Calculated properties

[HSE06 hybrid DFT] ZnSe(010) surface [Pmmn], 12.3 Å thick layer: electron affinity = 3.50 eV [experimental value: ZnSe (F-43m): electron affinity 4.06 eV]
[DFT (PBEsol)] TiS3 [P2_1/m], point defect Lu_{Ti}, site fraction 1/8 (remark: doubtful: it includes the strain energy of another functional's geometry): substitution energy = -0.15 eV
[AM05] Nb4O5 [P42/nmc], Zr substituting for Nb, 1 in 16 (remark: doubtful: it includes the strain energy of another functional's geometry): substitution energy = -1.05 eV
[HSE12] Pd2Au2Bi, (100)-oriented slab, roughly 14 angstroms thick, using the ordered phase's crystallographic axes, outermost gold atoms replaced by platinum (remark: doubtful: the cells may differ in a second way, such as a distortion that only some of them made, so their differences needn't come from the stated change): work function = 4.52 eV
[DFT (PBEsol)] CoNiCu2 [P3m1], neutral point defect V_{Co}, cell size N_atoms = 36: density of states within about 0.4 eV of the Fermi level = 0.849 states/eV per atom, spin polarisation near the Fermi level = -55.49 %, net spin moment of the cell = 18.72 μB, largest spin moment on one atom = 1.719 μB
[BEEF-vdW] BaCaMn2O5 [P4/mmm], neutral point defect Ca_{Mn}, cell size N_atoms = 36 (remark: not the ground state): density of states within about 0.4 eV of the Fermi level = 0.170 states/eV per atom, spin polarisation near the Fermi level = 76.41 %, net spin moment of the cell = 27 μB, largest spin moment on one atom = 3.602 μB
[DFT (PBEsol)] BaCaCdAsBi(010) surface [Cmc2_1], 9.3 Å thick layer: surface energy = 0.49 J/m2
[PET-OMAD-S (machine-learned potential)] NbW4Mo [P3m1]: formation energy = -0.03 eV/atom
[DFT (PBEsol)] BaNiGa3(100) surface [I4mm], 8.8 Å thick layer (remark: doubtful): density of states within about 0.2 eV of the Fermi level = 0.587 states/eV per atom
[MS0] Sc2Zr2Fe2SiGe3 [Cm] (remark: doubtful: it includes the strain energy of another functional's geometry): energy of mixing from ScZrFeGe2 and ScZrFeSi2 in the C2/m structure = -12.16 meV/atom
[WC] Ru2RhAl3(10-10) surface [P-3m1], 10.9 Å thick layer: density of states within about 0.2 eV of the Fermi level = 0.616 states/eV per atom
[DFT-LDA] Cd6HgSeTe6 [R3m], point defect Br_{Te} (site 4 of 6), site fraction 1/18 (remark: doubtful: it includes the strain energy of another functional's geometry): substitution energy = -0.02 eV
[DFT (PBEsol)] YAuAl [Pnma], point defect Pt_{Au}, site fraction 1/8: density of states within about 0.4 eV of the Fermi level = 0.557 states/eV per atom
[HSE06 hybrid DFT] CaAu4Al8Si [P4mm]: density of states within about 0.4 eV of the Fermi level = 0.233 states/eV per atom
[HLE17] SrHN [I4mm] (remark: doubtful): hole mass (harmonic mean over directions) = 1.062 m_e
[PBEsol+DMFT] MnNiSn(110) surface [F-43m], 8.2 Å thick layer: largest lasting moment of a d shell in the paramagnet = 3.881 μB, largest instantaneous moment of a d shell = 3.968 μB
[r2SCAN meta-GGA] Ti2WNi [P4/mmm], neutral W vacancy, 32-atom cell: largest shift of a host atom = 0.097 Å
[r2SCAN meta-GGA] Ag2Cu2TiS4 [I-42m], Hf substituting for Ti, 1 in 4: lattice constant a = 5.557 Å, lattice constant c = 11.74 Å, mean distance from the doped site to its 4 nearest neighbours = 2.377 Å, change in volume per atom = 1.454 %
[AM05] InAl4PAs4 [Imm2]: calculated widest gap near the Fermi level = 1.336 eV, calculated gap between filled and empty levels = 1.336 eV
[DFT (PBEsol)] PdIn2 [I4/mcm], neutral point defect N_{i}, In-rich limit, 24-atom supercell: formation energy = 1.36 eV
[r2SCAN meta-GGA] FeMn3Co2Pt4 [Amm2] (remark: not the ground state): formation energy = -0.27 eV/atom
[MS0] Ti3Ir2Ge3 [P-62m], neutral point defect V_{Ge}, cell size N_atoms = 24 (remark: doubtful: the cell isn't fully relaxed): density of states within about 0.4 eV of the Fermi level = 0.610 states/eV per atom
[MACE-MPA-0 (machine-learned potential)] U3O8 [Cmcm], point defect Hf_{U} (site 1 of 3), site fraction 1/12: substitution energy = 0.03 eV
[DFT-LDA] wurtzite-derived Mg2PN3, point defect Sb_{Mg}, dopant: Sb, 25% (remark: doubtful): net spin moment of the cell = 0.000 μB, largest spin moment on one atom = 0.000 μB
[HSE12] TiAgIn [C2/m]: calculated band gap = 0.00 eV
[MACE-MPA-0 (machine-learned potential)] Ir3Co(11-20) surface [R-3m], 5.4 Å thick layer: surface energy = 2.72 J/m2
[DFT (PBEsol)] MgCd2Hg2Te5(11-20) surface [R3m], 4.6 Å thick layer: ionization potential = 5.30 eV
[HISS] La2MnIr3Si4 [C222]: density of states within about 0.4 eV of the Fermi level = 0.424 states/eV per atom, spin polarisation near the Fermi level = 2.66 %, largest spin moment on one atom = 4.024 μB
[DFT (PBEsol)] BaPdZn2 [R3m]: density of states within about 0.4 eV of the Fermi level = 0.532 states/eV per atom
[HSE06+D3(BJ)] In2Ga2Te3S3 [Cm]: onset of strong absorption (10 per μm) = 2.259 eV, reflectance at 589 nm = 30.41 %, refractive index at 589 nm = 3.438, extinction coefficient at 589 nm = 0.257, refractive index at 193 nm = 1.957
[HSE06+D3(BJ)] NbSn2Se6 [C2/m]: volume = 23.6 Å³/atom
[MS1] La2AsSe [I4_1/amd]: density of states within about 0.4 eV of the Fermi level = 0.402 states/eV per atom